We ran DFT (r2SCAN) on Ni solute at the Σ5(310)[001] STGB in fcc Ag (solute in its most stable interstitial site, area per solute 1.07 nm²) (remark: this method missed its lab check) and found that its E_seg relative to a substitutional site in bulk Ag (negative if bound) is -0.31 eV.